Simulation summary

RPBE ΔSCF on r2SCAN+rVV10 geometries run on bare Cu(111) slab, Cl atom (bonded to Si) of intact adsorbed SiCl3, adsorbate coverage of 1.14 per nm² (remark: not checked against measurements) finished: BE(Cl 2p3/2) + Φ(adsorbate-free surface) − BE(Cl 2p3/2, Cl bonded to H in HCl gas) = -3.71 eV
PBEsol run on HfSiO4 [I41/amd, no. 141], germanium diffusing interstitially, path: the lowest for long-range travel along one line, charge +4 (remark: depends on the cell's size; a rival form or path lies close; not checked against measurements) finished: lowest principal component of the activation elastic dipole tensor, transition state minus the orientation average of the ground state (positive if the crystal expands) = -5.8 eV, middle eigenvalue of ΔP = P_saddle − ⟨P_ground state⟩, with ⟨ ⟩ the average over orientations (positive for lattice expansion) = -3.8 eV, largest principal value of the saddle-point elastic dipole tensor relative to the orientationally averaged ground-state dipole tensor (positive for lattice expansion) = 6.7 eV
r2SCAN+rVV10 run on a free-standing (-111) film of 6 cation layers cut from monoclinic (P21/c) ZrO2, bare, doped with 2 Al for Zr and 1 O vacancy per 44 Å² cell, dopants in the outermost cation layer (remark: not checked against measurements) finished: mean Δ bond vector, doped vs undoped, in cation layer 1 from the dopant-side face = 0.67 Å, mean Δ bond vector, doped vs undoped, in cation layer 2 from the dopant-side face = 0.14 Å, mean Δ bond vector, doped vs undoped, in cation layer 3 from the dopant-side face = 0.03 Å, mean Δ bond vector, doped vs undoped, in cation layer 4 from the dopant-side face = 0.01 Å, mean Δ bond vector, doped vs undoped, in cation layer 5 from the dopant-side face = 0.00 Å, mean Δ bond vector, doped vs undoped, in cation layer 6 from the dopant-side face = 0.00 Å
rev-vdW-DF2//r2SCAN+rVV10 run on fluorinated (10-10)-oriented wurtzite ZnO, fluorine areal density 11.9×10¹⁴ cm⁻², ligand transfer F* + TiBr4 → Br* + TiFBr3, which hands Br to a top Zn atom (originally bonded to 4 F and 1 O), 1.34 nm² supercell (remark: r2SCAN+rVV10 missed its lab check on barriers; a higher saddle may lie on the way; a lower path may exist; the barrier may be largely the molecule's release from another site; the surface is metastable, as it has a lower form) finished: E_TS relative to the separated reactants = -0.54 eV, backward barrier from the adsorbed product state = 0.75 eV
r²SCAN run on tantalum impurity at the Σ5 (310)[001] symmetric tilt boundary in fcc iridium, dopant on Ir site, 4.28 dopant atoms/nm² finished: smallest distance between an tantalum atom and any iridium atom = 2.64 Å, q_Bader(Ta solute) = 1.79 e, change in grain boundary normal expansion with respect to the clean boundary = 0.06 Å
HISS run on extra H₂O molecule, whole or dissociated into two OH groups, in amorphous In-Ga oxide (In:Ga = 2:1), at a site beside a void where it rests at charge 0 as two hydroxyls, with O bonded to Ga at 2.05 Å, In at 2.15 Å, In at 2.35 Å, and O bonded to Ga at 2.10 Å, In at 2.13 Å, In at 2.23 Å, Fermi level at the conduction band minimum, against water vapour (remark: a learned potential made the glass; not checked against measurements, and a related check on crystals missed; without dispersion; one site in one model) finished: defect formation energy, q = 0 = -0.36 eV
PW6B95-D3(BJ)//ωB97X-D3(BJ) run on gas-phase proton-transfer reaction HfH3I + H2 → HfH4 + HI (remark: the same calculation in ωB97M-V missed its lab check on transition metals' reaction enthalpies) finished: ΔH_rxn at 298 K = 194.6 kJ mol⁻¹
r²SCAN run on amorphous InGaZnO4, Zn atom (bonded to 4 O; 2.92 Å from the defect) at an O vacancy with one H 2.1 Å away (charge -1; as H on metal; the missing O was bonded to 1 Ga and 2 Zn; the metals nearest to the vacant site are Zn at 1.4 Å, Ga at 1.6 Å, Zn at 2.8 Å, Zn at 3.4 Å and Zn at 3.6 Å) (remark: not checked against measurements; a learned potential made the glass; metals trap two of the electrons, and in HSE06 such forms are almost never as stable as charge +1; without the cell's charged background, about 0.2 eV higher per unit of positive charge; with the core hole its sign may differ) finished: initial-state Zn 1s core-level shift (CLS) from the mean Zn binding energy in the defect-free film = 0.08 eV, defect-induced initial-state shift in the Zn 1s binding energy of the same atom = -0.19 eV
r2SCAN+rVV10 run on α-cristobalite SiO2(101) with 4.9 single silanols per nm², gain peak (mostly the antisymmetric C-H stretch of CH3 bonded to N; the higher in wavenumber of 2 such) in the infrared difference spectrum (after less before, reacting groups only, field normal to the surface, 20 cm-1 line width) of the step Al-O-H* + Hf(NMe2)4 → Al-O-Hf(NMe2)3* + HNMe2 (earlier: AlMe3 monomer binds at O-H and loses Me as CH4, then H2O replaces the grafted group's Me with OH, releasing CH4 (twice)), 1.6 nm² cell (remark: not checked against measurements; the product may have lower forms) finished: IR intensity gained per cell (single-line equivalent at equal height) = 37 km/mol
RPBE on r2SCAN geometries run on Rh [Fm-3m, no. 225], vacancy-mediated migration of scandium, occupying the Rh lattice site, associated with a missing Rh atom (remark: not checked against measurements) finished: 3D migration barrier = 1.64 eV, E_saddle,max (solute hops) − E_min (solute–vacancy pair) = 0.62 eV, E_b(solute–vacancy), with E_b > 0 for attraction = 0.15 eV
r2SCAN on HSE06 geometries run on α-Al2O3, magnesium–zirconium complex (MgAl–ZrAl), +1 charge state, S = 1/2, symmetry close to C1 finished: total aluminum spin population = -0.02 electrons, total magnesium spin population = 0.00 electrons, total oxygen spin population = 1.02 electrons, total zirconium spin population = 0.00 electrons
LC-ωPBE-D3(BJ)/SMD//B3LYP-D4 run on Ge-Ge oxidation in Ge(SiH3)2(OH)-GeH3 (SiGe model cluster) by H2O2(aq), +3 explicit H2O, 1 M etchant, 1-step oxidation (remark: this method missed its lab check; the change with temperature is unreliable; ωB97M-V's barriers for Ge and SiGe are far above those from measured etch rates) finished: log10 of the pseudo-first-order Eyring rate constant per bond in s⁻¹ at 80 °C and 1 mol/L etchant = -13.9